## orthorhombic La3AgAu (space group Cmcm)
r2SCAN results
EFG V_zz (Au): -3.33 ×10²¹ V/m²
Au quadrupolar asymmetry parameter η_Q: 0.23
Au NQCC (absolute value): 44.1 MHz
highest-frequency Au NQR line: 22.2 MHz

## anosovite-type tantalum(V) nitride, Si substituting for N, 8f site at (0, 0.31, 0.07), in equilibrium with the host's decomposition products
r2SCAN with HSE06 band edges results
formation energy in the +3 charge state with the Fermi level at the valence band maximum: -0.61 eV

## triclinic Na2HgIn2I6 (space group P-1)
r2SCAN+rVV10 results
EFG V_zz (Hg): -76.7 ×10²¹ V/m²
Hg quadrupolar asymmetry parameter η_Q: 0.32

## tetragonal Li2SrRu2O7 (space group I4/mmm)
r2SCAN+SOC results
magnetic anisotropy energy density: -0.39 MJ/m³
E_MCA: -0.16 meV per magnetic atom

## BaSr2CaPd (space group P4/mmm)
r2SCAN results
EFG V_zz (Ba): 0.69 ×10²¹ V/m²
Ba quadrupolar asymmetry parameter η_Q: 0.00
Ba NQCC (absolute value): 3.91 MHz
highest-frequency Ba NQR line: 1.96 MHz
Sr quadrupolar asymmetry parameter η_Q: 0.09

## orthorhombic Ba5Si2N6 (space group P212121), N self-interstitial, assuming phase equilibrium with the bulk decomposition products
r2SCAN with HSE06 band edges results
formation energy in the +1 charge state with the Fermi level at the valence band maximum: 0.63 eV
formation energy in the 0 charge state with the Fermi level at the valence band maximum: 1.49 eV

## monoclinic AuSb2S2 (space group P21/m)
r2SCAN+SOC results
remark: The undoped crystal's own electrons and holes change the coefficient by 10 μV/K or more up to 10²¹ per cm³ at 300 K, up to 10²¹ at 600 K and up to 10²¹ at 900 K, and the second set's often at heavier doping and lower temperature too. Those values hang on the overlap, and on giving electrons and holes the same relaxation time. r2SCAN can close a real gap. HSE06 gives these bands no gap
intrinsic S at T = 300 K along the principal axis with the second-largest σ: 18 uV/K
intrinsic S at T = 600 K along the principal axis with the second-largest σ: 28 uV/K
intrinsic S at T = 900 K along the principal axis with the second-largest σ: 35 uV/K

## cubic Ba2AlNbO6 (barium aluminum niobate) (space group Fm-3m), W substituting for Nb
r2SCAN with HSE06 band edges results
remark: further charges may be stable
(1+/0) defect level above the top of the valence band: 3.80 eV
donor ionization energy (1+/0): 0.69 eV
acceptor ionization energy (0/1-): 4.14 eV
(0/1-) defect level below the bottom of the conduction band: 0.34 eV
(1-/2-) defect level above the top of the valence band: 4.35 eV
(1-/2-) defect level below the bottom of the conduction band: 0.14 eV

## NbRhPtCu (space group I-4m2)
r2SCAN results
EFG V_zz (Pt): 5.02 ×10²¹ V/m²
Pt quadrupolar asymmetry parameter η_Q: 0.00

## orthorhombic W2Ir2PtB5 (space group Imm2)
r2SCAN results
EFG V_zz (Ir): 13.6 ×10²¹ V/m²
Ir quadrupolar asymmetry parameter η_Q: 0.63
Ir NQCC (absolute value): 268 MHz
highest-frequency Ir NQR line: 143 MHz

## orthorhombic Co5PdPt6 (space group Cmmm)
r2SCAN+SOC results
local orbital moment on Pd for spin quantisation along the c axis: 0.022 μ_B
orbital moment μ_L of Pd for spins parallel to the a axis: 0.007 μ_B

## monoclinic PaOBr (space group P2/m)
r2SCAN+rVV10 results
electron effective mass along b: 1.3 mₑ
electron mass parallel to the a-axis: 14 mₑ

## YZrIr (space group Pnma)
r2SCAN results
EFG V_zz (Ir): 26.7 ×10²¹ V/m²
Ir quadrupolar asymmetry parameter η_Q: 0.45
Ir NQCC (absolute value): 526 MHz
highest-frequency Ir NQR line: 272 MHz

## tetragonal LaAu2Zn6 (space group P4/mmm)
r2SCAN results
Au NQCC (absolute value): 148 MHz
highest-frequency Au NQR line: 74.0 MHz

## monoclinic TbVO3 (space group P21/c)
r2SCAN+U results
atomic volume: 11.3 Å3/atom

## tetragonal CsV2OS2 (space group P4/mmm)
r2SCAN+SOC results
magnetic anisotropy energy density: -0.056 MJ/m³
E_MCA: -0.021 meV per magnetic atom

## monoclinic Zr2PtGa2 (space group C2/m)
r2SCAN results
EFG V_zz (Pt): 21.3 ×10²¹ V/m²
Pt quadrupolar asymmetry parameter η_Q: 0.23

## orthorhombic CaYPt (space group Pnma)
r2SCAN results
EFG V_zz (Pt): -11.1 ×10²¹ V/m²
Pt quadrupolar asymmetry parameter η_Q: 0.81

## Ba3Sr2Ir (space group C2/c), 193Ir Mössbauer spectrum
r2SCAN+rVV10 results
Ir isomer shift δ (vs. Ir metal): 2.83 mm/s
Ir Mössbauer ΔE_Q: 1.76 mm/s
EFG V_zz (Ir): 10.5 ×10²¹ V/m²
Ir quadrupolar asymmetry parameter η_Q: 0.74

## monazite-type lead chromate, r2SCAN-optimized structure
G₀W₀@r2SCAN results
calculated energy band gap: 3.25 eV
observed: band gap = 2.3 eV

## orthorhombic Pd2IrS2 (space group Ibam), 193Ir Mössbauer spectrum
r2SCAN results
Ir Mössbauer ΔE_Q: 1.40 mm/s
EFG V_zz (Ir): 9.02 ×10²¹ V/m²
Ir quadrupolar asymmetry parameter η_Q: 0.15

## monoclinic AgHgCl4 (space group P21/c)
r2SCAN+rVV10 results
EFG V_zz (Ag): -7.96 ×10²¹ V/m²
Ag quadrupolar asymmetry parameter η_Q: 0.42
EFG V_zz (Hg): -47.6 ×10²¹ V/m²
Hg quadrupolar asymmetry parameter η_Q: 0.37
Hg NQCC (absolute value): 446 MHz
highest-frequency Hg NQR line: 228 MHz

## tetragonal Na4IrO4 (space group I4/m), 193Ir Mössbauer spectrum
r2SCAN results
Ir Mössbauer ΔE_Q: 8.35 mm/s
EFG V_zz (Ir): 54.1 ×10²¹ V/m²
Ir quadrupolar asymmetry parameter η_Q: 0.00

## La2Os2Ge2C (space group C2/m)
r2SCAN results
Os NQCC (absolute value): 276 MHz
highest-frequency Os NQR line: 142 MHz